First-principles data

r²SCAN gives AlCrTi4N2 (P-6m2) (+0.5% [0001] uniaxial strain) a total magnetic moment per atom of 0.36 μB/atom.

GGA-PBEsol gives MnCdSe2 (R3m) (remark: not the ground state) a total magnetic moment per atom of 1.25 μB/atom.